## aqueous etch step in which water, assisted by H3PO4, cleaves the Si-Si bond of the Si cluster model Si(SiH3)3-SiH3, 3 further explicit waters, etchant at 1 mol/L, associative path
PBE0-D3(BJ)/SMD//B3LYP-D4 results
remark: this method missed its lab check; in ωB97M-V/SMD it lies below a neighboring minimum, so is no barrier from that side
Gibbs energy of the first transition state relative to the separated reactants (Si-O forms and 2 H transfers, 25 °C): 141.9 kJ/mol
Gibbs energy of the third transition state relative to the separated reactants (2 H transfers, 25 °C): 153.6 kJ/mol

## wurtzite AlN [P63mc], Na on Al's site, charge -1, spin 1/2, about Cs symmetry, nucleus: N with 3 Al at 1.88 to 1.91 Å and 1 Na at 2.22 Å, with the most spin
hybrid DFT (HSE06) results
net p spin on the atom (in its PAW sphere): 0.498 electrons